HISS predicts that a Hf-for-Nb substitution (Hf_Nb) (site 2 of 5) in Nb5CrCN5 in Pm, no. 6 (1 out of 10) (remark: not the ground state) has a largest local magnetic moment (spin contribution) of 3.133 μB.

HISS predicts that the (11-20) face of PtNi2Cu3 in P3m1, no. 156 (thickness t = 7.8 Å) has a largest local magnetic moment (spin contribution) of 1.002 μB.

HISS predicts that the (11-20) face of Na2TaVSe4 in P-6m2, no. 187 (thickness t = 8.6 Å) has a largest local magnetic moment (spin contribution) of 2.105 μB.

HISS gives the (10-10) surface of U3O8 in P-62m (5.9 Å film) a largest local magnetic moment (spin contribution) of 0.863 μB.

DFT-r2SCAN predicts that D03 Fe3Ga in Fm-3m, no. 225 has a largest local magnetic moment (spin contribution) of 2.719 μB. In experiments on Fe3Ga (Fm-3m), the ordered moment is 2.18 μB (for Fe, 298 K, site D).

r²SCAN+rVV10 predicts that Ni2Ge3O8 in C2/m has a largest local magnetic moment (spin contribution) of 1.673 μB.

DFT-r2SCAN predicts that Na2MnNiO4 in P2/m, no. 10 has a largest local magnetic moment (spin contribution) of 2.880 μB.

DFT-HSE06 predicts that the (1 1 0) face of K2MnH6 in Fm-3m, no. 225 (thickness t = 11.4 Å) has a largest local magnetic moment (spin contribution) of 2.670 μB.

DFT-r2SCAN predicts that a N-for-O substitution (N_O) (site 2 of 4) in MgZrTa2O8 in P2, no. 3 (1 out of 16) (remark: doubtful: differences from other cells or methods may come from unequal k-meshes, smearings or other settings) has a largest local magnetic moment (spin contribution) of 0.666 μB.

DFT-r2SCAN gives BaSrMnO4 in I4mm, no. 107 a largest local magnetic moment (spin contribution) of 2.579 μB.

EV93 predicts that rhombohedral holmium oxyfluoride has a largest local magnetic moment (spin contribution) of 3.852 μB.

DFT-PBEsol gives a 2D slab of copper(II) tetracyanoborate a largest local magnetic moment (spin contribution) of 0.681 μB.

DFT-HSE06 gives a film, in (110) orientation, of SrMnZrN3 (≈9-Å-thick layer with the outermost Sr substituted by Ca, indices in the ordered crystal's lattice basis) a largest local magnetic moment (spin contribution) of 2.394 μB.

DFT-r2SCAN gives the (1 0 0) face of RbNa2NiO2 in I4/mmm, no. 139 (thickness t = 9.3 Å) a largest local magnetic moment (spin contribution) of 0.859 μB.

DFT-r2SCAN predicts that a (010) film of V3WRu2 (about 13 Å thick ({110} on the underlying cubic axes), with Fe for the outermost Ru) (remark: doubtful) has a largest local magnetic moment (spin contribution) of 2.750 μB.

DFT-HSE06 predicts that the (1 0 0) face of RbCrI3 in C2/m, no. 12 (thickness t = 13.6 Å) has a largest local magnetic moment (spin contribution) of 3.832 μB.